formula	space group	system	theory	remark	result
amorphous In-Ga-Zn-O (In:Ga:Zn = 5:1:6)	-	O atom (neighbours In at 2.09 Å (which has 5 O), In at 2.15 Å (6 O), In at 2.36 Å (5 O), In at 2.41 Å (5 O); 3.05 Å from the defect) at an O vacancy (charge +1; the missing O was bonded to 2 In and 2 Zn; nearest metals In at 2.0 Å, Zn at 2.0 Å, In at 2.5 Å, Zn at 2.7 Å and Zn at 3.1 Å)	r2SCAN	a learned potential made the glass; it may ionize in a larger cell; this form is never the stable one in HSE06	Ns↑ − Ns↓ in the atom's PAW sphere 0.010 electrons; np↑ − np↓ within the atomic PAW sphere 0.031 electrons
baddeleyite (ZrO2)	-	Ge replacing Zr, charge +1, spin 1/2, about C1 symmetry, nucleus: O with 3 Zr at 2.06 to 2.15 Å, 2.62 Å from the atom with the most spin	HSE06	-	isotropic hyperfine parameter a for ¹⁷O -11.0 MHz; ¹⁷O anisotropic hfi parameter (A∥ − a)/2 -12.3 MHz; ¹⁷O quadrupolar coupling constant CQ -0.69 MHz; electric field gradient asymmetry parameter 0.88; spin density integrated over the atom's Voronoi cell 0.071 electrons; Ns↑ − Ns↓ in the atom's PAW sphere 0.002 electrons
diamond cubic Si	-	Pd at a substitutional site, spin magnetic moments of 0 and 1 μB in charge states +2 and +1, respectively	DD-r2SCAN	such values missed their lab check	photon energy of vertical emission on electron capture at charge +2, if radiative 0.99 eV; vertical absorption energy for exciting a valence band electron to the defect at charge +2 0.16 eV
gas-phase dissociation C3H6⁺ → allyl + H⁺	-	parent molecule: propene, allyl: allyl radical	ωB97M-V//ωB97X-D3(BJ)	not checked against measurements	reaction energy for dissociation at 0 K 7.71 eV
YAG (Y3Al5O12)	Ia-3d	W on Y's site	DD-RSH-CAM	-	nearest-neighbor W-O distance (charge state +3) 2.02 Å; off-center displacement of W (charge state +3) 0.01 Å; nearest-neighbor W-O distance (charge state +2) 2.06 Å; off-center displacement of W (charge state +2) 0.00 Å; nearest-neighbor W-O distance (charge state +1) 2.16 Å; off-center displacement of W (charge state +1) 0.00 Å
monoclinic HfO2	P2_1/c, No. 14	Mo at an interstitial site, M_tot = 0 μ_B at q = 0, M_tot = 1 μ_B at q = -1, metastable state at q = 0	DD-r2SCAN	a lower electronic state was found; such values missed their lab check	energy released on relaxing charge state 0 from the equilibrium geometry of charge state -1 to its own 1.08 eV; Huang–Rhys factor in charge state 0, starting from the geometry of charge state -1 37; ħΩ (charge 0, 0/-1 configuration coordinate) 24 meV; energy released on relaxing charge state -1 from the equilibrium geometry of charge state 0 to its own 1.25 eV; Huang–Rhys factor in charge state -1, starting from the geometry of charge state 0 52; ħΩ (charge -1, 0/-1 configuration coordinate) 20 meV
MoCl5* on NH-precovered Mo(110), 10.7 NH nm⁻²	-	in-plane cell area 1.12 nm²	rev-vdW-DF2	the layer rearranges into a higher form than its reference, and a lower one may exist; an adsorbed state may be short-lived	Bader charge on the adsorbate (net) -1.19 e; work-function difference between the surface with and without the adsorbate 2.28 eV; highest adsorbate normal-mode frequency (harmonic approximation) 334 1/cm
elementary step HCN* + * → CH* + N* on Ru(0001)	-	-	optB88-vdW//rev-vdW-DF2	not checked against measurements	reaction energy for separately adsorbed reactants and products -1.12 eV
bare Cu(111) slab	-	reaction AlH3(NMe3) → AlH2(NMe3)* + H* (AlH3(NMe3) = trihydrido(trimethylamine)aluminium), lateral cell area 0.88 nm², under 10 Pa of gas	transition-state theory on r2SCAN+rVV10	this method missed its lab check on sticking probabilities; no saddle was found	log10 of the fraction of impinging molecules that react at 250 °C 0.0
gas-phase dissociative electron attachment e⁻ + Mo(allyl)(CO) → Mo(CO)⁻ + allyl	-	-	ωB97M-V//ωB97X-D3(BJ)	not checked against measurements; a ground state's spin is unsure; spin-contaminated	thermochemical onset at 0 K 2.06 eV
amorphous InGaZnO4 (cooled at 270 K/ps)	-	In atom (neighbours O at 2.12, 2.21, 2.22, 2.23, 2.24 and 2.28 Å; nearest metal Ga at 2.92 Å; 3.62 Å from the defect) at interstitial H (charge 0; as H on metal; nearest metals Zn at 1.7 Å, In at 2.1 Å, Ga at 2.7 Å, Zn at 2.8 Å and Ga at 3.0 Å)	HSE06 on r2SCAN geometries	a learned potential made the glass; the structure isn't a minimum in HSE06; this form is never the stable one in HSE06	Ns↑ − Ns↓ in the atom's PAW sphere -0.001 electrons; np↑ − np↓ within the atomic PAW sphere -0.001 electrons; local d spin magnetization in the PAW sphere 0.000 electrons
near-interface H_i at the GaN(0001)/pseudomorphic Al0.25Ga0.75N interface	-	2.7 Å into the GaN from interface 1, the Ga face, (0001), of GaN against Al0.25Ga0.75N, bonded to 1 Ga + 1 N at charge +1, bonded to 3 Ga at charge -1	HSE06	one site in one model; a metastable level; this method missed its lab check	position of the vertical 0 → -1 level above the top of the valence band of GaN 3.08 eV; relaxation energy after the vertical transition from charge 0 to -1 1.06 eV; position of the vertical -1 → 0 level above the top of the valence band of GaN 1.13 eV; relaxation energy after the vertical transition from charge -1 to 0 0.89 eV; mass-weighted atomic displacement on charge capture or emission, ΔQ (0/-1) 2.2 amu^½ Å
reaction of HF with Ga(OH)2(H2O)–PH2 (model compound for GaP) that cleaves the Ga–P linkage in aqueous solution	-	no further explicit waters, etchant at 1 mol/L, a path on which the metal first binds the new group	ωB97M-V/SMD//B3LYP-D4	this method missed its lab check; the change with temperature is unreliable; the metal has fewer neighbors than in many solids, so may react far more easily than its film; the metal may hold too few waters; ωB97M-V's barriers on metals are below measured ones	activation free energy at 80 °C (largest rise from the reactants or any earlier minimum) 81.4 kJ/mol; log10 of the pseudo-first-order Eyring rate constant per bond in s⁻¹ at 80 °C and 1 mol/L etchant 0.8
a shorted capacitor of tetragonal (P4mm) KNbO3 (001) between TiC(001) electrodes	-	16 cation planes thick, ending in NbO2 below and KO above, rock-salt TiC strained to fit the film, abrupt single-domain model, polarized away from the top interface, planes counted from the interface that the polarization points away from	r2SCAN+rVV10	not checked against measurements; the electrode is strained by up to 8.1%	out-of-plane polar cation–anion displacement in cation layer 7 0.04 Å; out-of-plane polar cation–anion displacement in cation layer 8 0.07 Å; out-of-plane polar cation–anion displacement in cation layer 9 0.04 Å; out-of-plane polar cation–anion displacement in cation layer 10 0.07 Å; out-of-plane polar cation–anion displacement in cation layer 11 0.03 Å; out-of-plane polar cation–anion displacement in cation layer 12 0.05 Å
MoSi2	I4/mmm	free-standing 1.65 nm diameter [100] nanowire, 51 atoms per repeat, as Mo17Si34	r2SCAN	magnetic here, unlike the bulk, perhaps spuriously	average change in bond distances from the unrelaxed bulk cut to the optimized geometry -0.9 %; largest center-to-center distance between atoms across the nanowire 15.8 Å
β-Si3N4	P63/m	O on N's site next to P on Si's site, in its lowest form at each charge	HSE06	not checked against measurements	relaxation volume of the defect with charge 0 0.1 Å^3; slope of the defect formation energy versus biaxial strain in the (001) plane (tensile positive) for charge state 0 -111 meV/%; lowest slope of formation energy vs. tensile strain among defect orientations, uniaxial stress along [100], charge 0 -66 meV/%; dE_f/dε for uniaxial stress ∥ [100] (ε > 0 in tension, q = 0, max. over orientations) 12 meV/%
amorphous In-Ga-Zn-O (In:Ga:Zn = 2:2:1)	-	O atom (bonded to 2 In, 1 Ga and 1 Zn; to 1 In, 1 Ga and 2 Zn without the defect; 3.22 Å from the defect) at interstitial H (charge +1; as a hydroxyl; nearest metals In at 2.5 Å, In at 2.7 Å, In at 2.7 Å, In at 2.7 Å and Zn at 2.7 Å)	HSE06 on r2SCAN geometries	such values missed their lab check; a learned potential made the glass; includes a lasting rearrangement of the glass	¹⁷O C_Q -3.29 MHz
w-GaN with 6.25% Hf and 2.08% compensating vacancies on the cation sublattice	-	no applied stress, one SQS realization with cell contents Ga44Hf3N48, uniformly poled (one domain)	r2SCAN+rVV10	not checked against measurements	C11 331 GPa; C12 135 GPa; C13 100 GPa; C33 351 GPa; C44 88 GPa
layered hexagonal GaN (layers constrained to be planar) doped with 18.8% Be on the cation sublattice and charge-compensated by 6.25% vacancies on the N sublattice	-	zero stress, one Ga39Be9N45 special quasirandom structure (SQS)	r2SCAN	not checked against measurements	ΔE relative to wurtzite 414.8 meV per formula unit
rutile GeO2	P42/mnm	As on Ge's site next to a vacancy of O, in its lowest form at each charge	DD-r2SCAN	not checked against measurements	algebraically smallest eigenvalue of Pij, the elastic dipole tensor, in the -1 charge state with EF at the valence-band edge (positive if the crystal expands) 9.3 eV; intermediate principal value of the elastic dipole tensor (positive = expansive) for charge state -1, Fermi level at the VBM 9.7 eV; maximum principal elastic dipole, charge -1, EF − E_VBM = 0 (positive for expansion) 12.5 eV
interstitial H at the Σ3 (111)[1-10] symmetric tilt grain boundary in CsCl-type RuAl	-	areal solute density 1.62 atoms/nm²	LAK + Landauer transport	the same calculation in r2SCAN missed its lab check on pure metals' clean boundaries; may not be converged	solute-induced increase in specific grain boundary resistance 0.050 fΩ m²; areal resistance 1.58 fΩ m²; mean electron reflectance 68.6 %; conductance per area from the Landauer formula 0.4353 ×10¹⁵ S/m²
corundum (Al2O3)	-	Pd replacing Al, net charge +1 e	r2SCAN	-	off-centre shift of palladium relative to the lattice site 0.07 Å
unimolecular decomposition of NiFCl(g) to NiF(g) and Cl(g)	-	-	CCSD(T)//ωB97X-D3(BJ)	not checked against measurements	bond dissociation energy at 0 K 4.20 eV
NiSi	Pnma, No. 62	anti-site disordering, degree of long-range order η = 0.90, 1 for perfect order, 0 for a random alloy	PBEsol	-	ρ_calc 6.04 g/cc; volume dilatation referred to a perfect lattice of as many sites (uncertain by no less than 0.5 percentage points) 0.7 %